tetragonal ordered Ga0.2In0.8N (space group I4/m) was studied in SevenNet-l3i5 (machine-learned potential) (remark: without LO-TO splitting), where its highest phonon wavenumber at q = 0 (without LO–TO splitting) equals 509 cm^-1.

Within DFT (r2SCAN), tetragonal ordered Sn0.5Ge1.5Pb3 (space group I-4m2) (remark: without LO-TO splitting) is found to have a highest phonon wavenumber at q = 0 (without LO–TO splitting) of 180 cm^-1.

tetragonal ZnIn2SnN4 (space group I-42m) was studied in DFT (r2SCAN) (remark: without LO-TO splitting), where its highest phonon wavenumber at q = 0 (without LO–TO splitting) equals 628 cm^-1.

rhombohedral GaAl3P2Bi2 (space group R3m) was studied in DFT (r2SCAN) (remark: without LO-TO splitting), where its highest phonon wavenumber at q = 0 (without LO–TO splitting) equals 426 cm^-1.

Within DFT (PBEsol), tetragonal TaIrRhZn (space group I-4m2) (-0.75% uniaxial strain along [001]) (remark: without LO-TO splitting) is found to have a highest phonon wavenumber at q = 0 (without LO–TO splitting) of 204 cm^-1.

LiYNiSi (space group F-43m) was studied in AM05 (remark: without LO-TO splitting), where its highest phonon wavenumber at q = 0 (without LO–TO splitting) equals 413 cm^-1.

Within DFT (PBEsol), tetragonal LiZn2AlS4 (space group I-42m) (remark: without LO-TO splitting) is found to have a highest phonon wavenumber at q = 0 (without LO–TO splitting) of 434 cm^-1.

orthorhombic Zr3C (space group Immm) was studied in DFT (PBEsol) (remark: without LO-TO splitting), where its highest phonon wavenumber at q = 0 (without LO–TO splitting) equals 584 cm^-1.

Within DFT (r2SCAN), η-AuSn4 (space group Ccce) (+1.5% uniaxial strain along [100]) (remark: without LO-TO splitting) is found to have a highest phonon wavenumber at q = 0 (without LO–TO splitting) of 135 cm^-1.

Co3CuAl2 (space group P4mm) (+1.5% biaxial strain in the (001) plane) was studied in MACE-MPA-0 (machine-learned potential) (remark: without LO-TO splitting), where its highest phonon wavenumber at q = 0 (without LO–TO splitting) equals 293 cm^-1.

monoclinic Hf3SnSe6Te2 (space group P2/m) was studied in r2SCAN+D3(BJ) (remark: without LO-TO splitting), where its highest phonon wavenumber at q = 0 (without LO–TO splitting) equals 217 cm^-1.

rhombohedral ordered Sn0.2Ge0.2Si0.6 (space group R3m) was studied in PET-MAD-S 1.6 (machine-learned potential) (remark: without LO-TO splitting), where its highest phonon wavenumber at q = 0 (without LO–TO splitting) equals 475 cm^-1.

monoclinic BaSr5SPo3Te2 (space group Cm) was studied in PET-MAD-S 1.6 (machine-learned potential) (remark: without LO-TO splitting), where its highest phonon wavenumber at q = 0 (without LO–TO splitting) equals 173 cm^-1.

Within DFT (r2SCAN), tetragonal ordered Al0.8Ga0.2 (space group I4/m) (remark: without LO-TO splitting) is found to have a highest phonon wavenumber at q = 0 (without LO–TO splitting) of 313 cm^-1.

Within DFT (r2SCAN), RbK5P2 (space group P3m1) (+0.75% biaxial strain in the (0001) plane) (remark: without LO-TO splitting) is found to have a highest phonon wavenumber at q = 0 (without LO–TO splitting) of 175 cm^-1.

Within DFT (PBEsol), trigonal Pd9Al2Cd (space group P-3m1) (remark: without LO-TO splitting) is found to have a highest phonon wavenumber at q = 0 (without LO–TO splitting) of 239 cm^-1.

Within hybrid DFT (HSE06), tetragonal Ti2CuGe (space group P4/mmm) (+0.5% biaxial strain in the (001) plane) (remark: without LO-TO splitting) is found to have a highest phonon wavenumber at q = 0 (without LO–TO splitting) of 331 cm^-1.

Within AM05, rhombohedral RbLuTe2 (space group R-3m) (remark: without LO-TO splitting) is found to have a highest phonon wavenumber at q = 0 (without LO–TO splitting) of 145 cm^-1.

Cu2SnSiS4 (space group I-42m) (on the lattice of Cu2CoSiS4) was studied in DFT (r2SCAN) (remark: without LO-TO splitting), where its highest phonon wavenumber at q = 0 (without LO–TO splitting) equals 577 cm^-1.

Within DFT (PBEsol), trigonal TaTi4VC3 (space group P3m1) (remark: without LO-TO splitting) is found to have a highest phonon wavenumber at q = 0 (without LO–TO splitting) of 664 cm^-1.

Within DFT (PBEsol), monoclinic PbBiO2F (space group P2_1/m) (+1.5% uniaxial strain along [001]) (remark: without LO-TO splitting) is found to have a highest phonon wavenumber at q = 0 (without LO–TO splitting) of 467 cm^-1.

Within DFT (PBEsol), tetragonal ordered Sc0.5In0.5N (space group I4_1/amd) (at 5 GPa) (remark: without LO-TO splitting) is found to have a highest phonon wavenumber at q = 0 (without LO–TO splitting) of 524 cm^-1.

Within DFT (r2SCAN), cubic TaRh2In (space group Fm-3m) (remark: without LO-TO splitting) is found to have a highest phonon wavenumber at q = 0 (without LO–TO splitting) of 184 cm^-1.

Within PET-MAD-S 1.6+D3(BJ) (machine-learned potential), monoclinic ZnAl2GeN4 (space group Pm) (remark: without LO-TO splitting) is found to have a highest phonon wavenumber at q = 0 (without LO–TO splitting) of 832 cm^-1.